First-principles data

crystal; symmetry; theory; result
Ga2AlAs3; Cm, monoclinic; DFT-PBEsol; E_form -0.3 eV atom⁻¹
AgIn; R-3m, rhombohedral; DFT-PBE; density of states within about 0.2 eV of the Fermi energy 0.368 states/eV per atom